Computed values

Q: What does rev-vdW-DF2//r²SCAN+rVV10 give for the reaction Hf(NMe2)4 → C8H23HfN4* + H* (by C-H scission; Hf(NMe2)4 = tetrakis(dimethylamido)hafnium) at a full inhibitor layer of aniline (bound by aniline → C6H6N* + ½ H2; 2.0 per nm²), less one molecule per cell, on bare W(110) (1.48 nm² cell) (remark: not checked against measurements; an unconfirmed saddle)?
A: The E_TS relative to the separated reactants is -1.64 eV, the activation energy from the adsorbed state is 0.39 eV and the change in transition-state energy on inhibition, inhibited minus uninhibited, most favourable site on each surface is 1.40 eV.